At the r²SCAN+rVV10 level, a (100)-oriented surface of MnCuCs2Cl6 [I4/mmm] (t_film = 7.2 Å) shows an electron affinity χ of 5.5 eV. According to optB88-vdW, a (010)-oriented surface of In2B2As3Sb [Cm] (t_film = 9.3 Å) has an electron affinity χ of 4.4 eV. At the vdW-DF-C09 level, the (101) surface of scheelite SrWO4 [I41/a] (4.9 Å film) shows an electron affinity χ of 1.5 eV. At the r2SCAN level, a (100)-oriented surface of Sr2Ca2SbBiO [I4mm] (t_film = 4.8 Å) shows an electron affinity χ of 2.3 eV. According to PBEsol, a (100)-oriented surface of LiNa4I5 [Immm] (t_film = 8.9 Å) has an electron affinity χ of 2.3 eV. At the WC level, a (010)-oriented surface of Rb2Se5 [C2/m] (t_film = 21.2 Å) shows an electron affinity χ of 3.8 eV. At the r2SCAN level, a (11-20)-oriented surface of BiKSeTe [R3m] (t_film = 6.6 Å) shows an electron affinity χ of 3.3 eV. According to r²SCAN+D3(BJ), a 2D sheet of Pt3SeS5 [Cm] (1 layer thick) (remark: doubtful) has an electron affinity χ of 4.4 eV. At the WC level, the (11-20) surface of Sr2TeBr2 [P-3m1] (4.7 Å film) shows an electron affinity χ of 2.3 eV. According to PBEsol, a (010)-oriented surface of LiNaTe [Pnma] (t_film = 4.6 Å) has an electron affinity χ of 2.3 eV. At the vdW-DF-C09 level, the (100) surface of Ca2HfO4 [Pbam] (11.4 Å film) shows an electron affinity χ of 2.9 eV. According to HSE06, a (11-20)-oriented surface of CdPb2STe2 [P-3m1] (t_film = 10.8 Å) has an electron affinity χ of 3.6 eV. At the HSE06 level, the point defect S_F in a sheet of uranyl fluoride (substitution level 1/14) (remark: doubtful: the result may have an error that comes from the set-up or the analysis) shows an electron affinity χ of 7.3 eV. At the HSE06+D3(BJ) level, a 2D sheet of Sn2Se3Te [Pmn21] (2 monolayers) (remark: doubtful) shows an electron affinity χ of 5.0 eV. According to N12-SX, a (010)-oriented surface of La2STe2 [Cmc21] (t_film = 8.8 Å) has an electron affinity χ of 2.1 eV. At the r2SCAN level, a (010)-oriented surface of Cd2BaK2Te4 [C2/m] (t_film = 4.6 Å) shows an electron affinity χ of 2.4 eV. According to r2SCAN, a (100)-oriented surface of cesium tetrafluoroarsenate(III) [C2] (t_film = 7.6 Å) has an electron affinity χ of 1.8 eV. At the rev-vdW-DF2 level, a 2D sheet of CdCl2-type cobalt chloride (2 monolayers) shows an electron affinity χ of 6.3 eV. According to SG4, a (11-20)-oriented surface of SnPb2STe2 [P-3m1] (t_film = 4.4 Å) has an electron affinity χ of 3.2 eV. According to rev-vdW-DF2, a sheet of SnGeS2Se2 [Cm] (2 layers) (remark: doubtful) has an electron affinity χ of 5.6 eV. At the BEEF-vdW level, a (101)-oriented surface of MgBaAsH [P4/nmm] (t_film = 11.9 Å) shows an electron affinity χ of 3.4 eV. At the r²SCAN+D3(BJ) level, the (11-20) surface of Zn4SSe2Te [R3m] (4.0 Å film) shows an electron affinity χ of 3.0 eV. At the r2SCAN level, the (100) surface of Zr2N2O [I4/mmm] (8.0 Å film) shows an electron affinity χ of 2.3 eV. According to r²SCAN+D3(BJ), a (010)-oriented surface of SrHOBr [C2/m] (t_film = 10.6 Å) has an electron affinity χ of 1.3 eV. According to PBEsol, a (010)-oriented surface of SnPb3Se2Te2 [Cm] (t_film = 6.6 Å) has an electron affinity χ of 4.1 eV. According to HSE06, a (11-20)-oriented surface of NaGeBiTe3 [P3m1] (t_film = 8.6 Å) has an electron affinity χ of 3.4 eV. According to r2SCAN, a (110)-oriented surface of MnAgBr3 [C2/m] (t_film = 11.5 Å) has an electron affinity χ of 3.9 eV. At the r²SCAN+D3(BJ) level, the point defect Bi_Se in a sheet of MgPSe3 (substitution level 1/24) (remark: doubtful) shows an electron affinity χ of 4.7 eV. According to PBEsol, a (110)-oriented surface of PbSr3Te4 [P4/mmm] (t_film = 16.4 Å) has an electron affinity χ of 3.2 eV. At the GAM level, a (010)-oriented surface of Tl2Li3Br5 [C2/m] (t_film = 4.2 Å) shows an electron affinity χ of 2.5 eV. According to HSE06, a (10-11)-oriented surface of α-quartz germanium dioxide (t_film = 10.3 Å) has an electron affinity χ of 6.2 eV. According to PBEsol+D3(BJ), a (001)-oriented surface of ZnMgS2 [Pnma] (t_film = 6.9 Å) has an electron affinity χ of 3.6 eV.